Calculated properties

SiH₄* → SiH₃* + H* on Mo(110) precovered with 3.6 Br/nm², surface cell area 1.12 nm²
functional: harmonic transition-state theory on RPBE//rev-vdW-DF2
remark: an adsorbed state may be short-lived
log10 kb (s⁻¹ per site, unit coverages) at 300 °C: 7.4